Computed values

With GW (G0W0@r2SCAN), we obtain for cubic Cs₂PbCl₆ in Fm-3m a calculated band gap of 3.58 eV.

Calculations on CsAgMgS2 in Cmme with DFT-HSE06 yield a calculated band gap of 3.26 eV.

Calculations on orthorhombic TlCdScF₆ in Imma with DFT-HSE06 yield a calculated band gap of 6.18 eV.

With DFT-HSE06, we obtain for rhombohedral AgScS₂ in R3m a calculated band gap of 2.22 eV.

With DFT-HSE06, we obtain for rhombohedral NaDyIn₂Cl₆ in R3 (remark: 4f levels left out) a calculated band gap of 4.45 eV.

With DFT-HSE06, we obtain for Hg3VSe2F6 in C2/m a calculated band gap of 3.20 eV.

Calculations on monoclinic C₁₄H₁₄S₂ in P2₁/c with DFT-HSE06 yield a calculated band gap of 4.23 eV.

With DFT-HSE06, we obtain for trigonal CaCd₂As₂ in P-3m1 a calculated band gap of 0.96 eV.

Calculations on BiCuSnS4 in Imma with DFT-HSE06 yield a calculated band gap of 0.33 eV.

With DFT-r2SCAN, we obtain for monoclinic Pd₄AuSb in C2/m a calculated band gap of 0.00 eV.

With DFT-HSE06, we obtain for monoclinic BaAsF in C2/m a calculated band gap of 0.00 eV.

Calculations on Ga11O15N in P1 with DFT-HSE06 yield a calculated band gap of 3.49 eV.